We ran r2SCAN on ScZrGa in I4mm (on the lattice of ScZrAl) and found that its electronic DOS in a window of about ±0.2 eV centered on the Fermi energy is 0.757 states/eV per atom and its mean Fermi speed is 3.297 10⁵ m/s.

When orthorhombic YAgTiS$_{4}$ in Imma, orthorhombic is calculated with PET-OMAD-S+D3(BJ) (machine-learned potential), the E$_{form}$ is -1.42 eV per atom.

When tetragonal Ti$_{2}$MoAu in P4/mmm, tetragonal is calculated with PET-MAD-S 1.6 (machine-learned potential), the Voigt–Reuss–Hill shear modulus is 66.55 GPa, the E$_{Hill}$ is 174.1 GPa, the single-crystal elastic constant C11 is 244.9 GPa, the single-crystal elastic constant C12 is 124.8 GPa, the single-crystal elastic constant C13 is 95.49 GPa and the single-crystal elastic constant C33 is 239.3 GPa.

When Y2ZnCo3 in R-3m is calculated with rVV10, the electronic DOS in a window of about ±0.2 eV centered on the Fermi energy is 1.218 states/eV per atom, the spin polarisation in the vicinity of the Fermi level is -46.94 % and the largest local magnetic moment (spin contribution) is 1.012 Bohr magnetons.